With MACE-MPA-0 (machine-learned potential), we obtain for the point defect P_S in Li6S2Se [C2/m] (substituted fraction x = 1/8) a substitution energy of 2.83 eV.

Calculations on the point defect Pt_Si in D03 triiron silicide (substituted fraction x = 1/8) with SevenNet-0 (machine-learned potential) yield a substitution energy of 1.33 eV.

Calculations on the point defect Br_Se (site 1 of 3) in Nb2W2S5Se3 [P1] (substituted fraction x = 1/6) with DFT-r2SCAN (remark: doubtful: it includes the strain energy of another functional's geometry) yield a substitution energy of 0.89 eV.

With r²SCAN+rVV10, we obtain for the point defect Fe_Mn in WMn2 [Fd-3m] (substituted fraction x = 1/16) a substitution energy of 0.26 eV.

With DFT-r2SCAN, we obtain for the point defect O_N (site 2 of 3) in Nb5WC3N3 [P3m1] (substituted fraction x = 1/12) a substitution energy of -0.95 eV.

With DFT-HSE06, we obtain for the point defect Au_Al in magnesium aluminium oxide [I4_1/amd] (substituted fraction x = 1/8) a substitution energy of 10.08 eV.

Calculations on As substituting for S (site 7 of 7) in W3SnS7Se [P3m1] (1 in 21) with r²SCAN+rVV10 yield a substitution energy of 1.99 eV.

Calculations on the point defect Zn_Pd in Sc4PdNi2Cu [R-3m] (substituted fraction x = 1/4) with DFT-PBEsol yield a substitution energy of 1.06 eV.

With DFT-PBEsol, we obtain for the point defect Co_Ru in ScHfRuNi [F-43m] (substituted fraction x = 1/8) a substitution energy of 0.61 eV.

With HSE06+D3(BJ), we obtain for the point defect P_Se (site 4 of 5) in Hf2Zr2S3Se5 [P1] (substituted fraction x = 1/10) a substitution energy of 2.38 eV.

Calculations on vanadium replacing Si (site 2 of 3) in TaSi3C4 [P3m1] (substituted fraction x = 1/12) with DFT-PBEsol yield a substitution energy of 1.27 eV.

Calculations on Pd substituting for Nb in fergusonite YNbO4 [C2/c] (1 in 8) with DFT-HSE06 yield a substitution energy of 11.67 eV.

With DFT-HSE06, we obtain for the point defect Pb_Ge (site 2 of 3) in ordered Sn0.125Ge0.75Si0.125 [I-4] (substituted fraction x = 1/24) a substitution energy of 0.90 eV.

With DFT-PBEsol, we obtain for the point defect As_Si (site 5 of 6) in Sn2Ge2Si3 [P1] (substituted fraction x = 1/12) (remark: doubtful) a substitution energy of 0.20 eV.

With optB88-vdW, we obtain for the point defect In_Si in PtNiSi [P4/nmm] (substituted fraction x = 1/8) (remark: doubtful: it includes the strain energy of another functional's geometry) a substitution energy of 1.39 eV.

With DFT-r2SCAN, we obtain for Li substituting for Mn in MnAl6 [Cmcm] (1 in 4) a substitution energy of 1.61 eV.